Computed values

crystal  case  method  remark  result
bare W(110)  reaction MoO2(acac)2 → MoO(acac)2* + O* (MoO2(acac)2 = bis(acetylacetonato)dioxomolybdenum) at a full inhibitor layer of butanethiol (bound by BuSH → C4H9S* + ½ H2; 6.1 per nm²), less one molecule per cell,, 1.48 nm² cell  r2SCAN+rVV10  not checked against measurements; the inhibitors move aside, over an unknown barrier; the reference layer relaxed to a lower form; the top may be a constrained point on the way into the layer  transition-state energy referenced to the reactants at infinite separation 2.25 eV; shift of the transition-state energy by the inhibitor, inhibited less uninhibited surface, each at its best site 8.51 eV
aminated m-HfO$_2$(001) with 3.8 bridging NH$_2$/nm² and 3.8 bridging OH/nm²  reaction N-H* + Ru(EtCp)2 → N-Ru(EtCp)* + EtCpH (Ru(EtCp)2 = bis(ethylcyclopentadienyl)ruthenium), A = 1.06 nm² per cell  ωB97M-V//r2SCAN+rVV10  r2SCAN+rVV10 missed its lab check on barriers; the slab has a lower form  transition-state energy referenced to the reactants at infinite separation 1.73 eV